[r²SCAN+rVV10] hydroxylated α-Al2O3(0001) (15.3 bridging OH nm⁻²), reaction O-H* + SiH3Cl → O-SiH3* + HCl (first ligand exchange), lateral cell size 1.37 nm²: highest occupied level of the slab (before the step, relative to vacuum) = -5.57 eV, lowest unoccupied level of the slab (before the step, relative to vacuum) = -0.60 eV, highest occupied level of the slab (after the step, with any gaseous product gone, relative to vacuum) = -5.80 eV, lowest unoccupied level of the slab (after the step, with any gaseous product gone, relative to vacuum) = -0.70 eV
[r²SCAN+rVV10] α-cristobalite SiO2(101) with 4.9 single silanols per nm², reaction O-GeH3* + NH3 → O-GeH2(NH2)* + H2 (co-reactant's ligand exchange; following O-H* + Ge2H6 → O-GeH3* + GeH4; the grafted Ge is bonded to one O of the surface; GeH3 = germyl), 1.63 nm² cell: highest occupied level of the slab (after the step, with any gaseous product gone, relative to vacuum) = -7.29 eV, lowest unoccupied level of the slab (after the step, with any gaseous product gone, relative to vacuum) = -1.05 eV, change in the cell's outward dipole (after the step, with any gaseous product gone, from the surface before the step) = 0.32 e Å
[r²SCAN+rVV10] Si0.5Ge0.5(100)-2×1 with one H saturating the dangling bond of each dimer atom, etch step (*Ge)2(*SiH)Ge• + CF3I(g) → (*Ge)2(*SiH)GeI + CF3(g) (the dangling bond taking I from CF3I), 1.22 nm² slab model (remark: its k-points omit Γ, so the gap may be too wide; one random arrangement of the alloy): highest occupied level of the slab (before the step, relative to vacuum) = -5.00 eV, lowest unoccupied level of the slab (before the step, relative to vacuum) = -4.11 eV, highest occupied level of the slab (after the step, with any gaseous product gone, relative to vacuum) = -5.35 eV, lowest unoccupied level of the slab (after the step, with any gaseous product gone, relative to vacuum) = -3.68 eV
[r²SCAN+rVV10] β-Si3N4(0001) functionalized with 6.0 NH2 and 6.0 NH per square nanometer, reaction N-Zr(C5H5)(NH2)(NMe2)* + NH3 → N-Zr(C5H5)(NH2)2* + HNMe2 (co-reactant's ligand exchange; following N-H* + ZrCp(NMe2)3 → N-Zr(C5H5)(NMe2)2* + HNMe2 and then N-Zr(C5H5)(NMe2)2* + NH3 → N-Zr(C5H5)(NH2)(NMe2)* + HNMe2; the grafted Zr is bonded to one NH of the surface), lateral cell size 1.50 nm²: highest occupied level of the slab (before the step, relative to vacuum) = -4.47 eV, lowest unoccupied level of the slab (before the step, relative to vacuum) = -0.78 eV, change in the cell's outward dipole (at the transition state, from the surface before the step) = 0.13 e Å, Hirshfeld charge of the reacting Zr atom (at the transition state) = 0.95 e
[r²SCAN+rVV10] 4H-SiC(000-1) surface with each topmost C atom terminated by one H atom, etch step H2O2(g) → H2O (near the surface, with no covalent bond to it) + O (on the site's neighbour Si and a further C), with the surface's Si-C parted (the first reaction of H2O2 near the C-Si back bond of (*Si)3CH), 0.98 nm² slab model (remark: on the hexagonally stacked one of this polytype's two terraces): highest occupied level of the slab (before the step, relative to vacuum) = -4.09 eV, lowest unoccupied level of the slab (before the step, relative to vacuum) = -1.16 eV, change in the cell's outward dipole (with the products adsorbed, from the surface before the step) = -0.21 e Å
[r²SCAN+rVV10] Ge(111):H (1 H per top Ge), etch step (*Ge)2GeH2 + H(g) → (*Ge)GeH3 + *Ge• (H• breaking the Ge-Ge back bond; once the site has reacted with 1 H2), 1.25 nm² slab model (remark: its k-points omit Γ, so the gap may be too wide): highest occupied level of the slab (before the step, relative to vacuum) = -4.74 eV, lowest unoccupied level of the slab (before the step, relative to vacuum) = -3.20 eV
[r²SCAN+rVV10] AlN(0001), with OH on three in four of the top Al atoms and H2O on the rest, etch step *Al + *OH + HI(g) → *Al-I + H2O(g) (HI turning OH into H2O), 1.00 nm² cell (remark: one edge is a state of the slab's back; the polar slab has an unscreened field; the surface is metastable, as it has a lower form): highest occupied level of the slab (before the step, relative to vacuum) = -6.93 eV, lowest unoccupied level of the slab (before the step, relative to vacuum) = -3.46 eV
[r²SCAN+rVV10] bare amorphous InGaZnO4, etch step COF2(g) → COF (on 1 Ga and 1 O) + F (on 2 Zn), with the surface's O-Ga and In-O formed (COF2 breaking its C-F bond), 1.16 nm² cell (remark: one patch of a glass that a learned potential made): highest occupied level of the slab (before the step, relative to vacuum) = -7.24 eV, lowest unoccupied level of the slab (before the step, relative to vacuum) = -5.32 eV, change in the cell's outward dipole (with the products adsorbed, from the surface before the step) = -0.06 e Å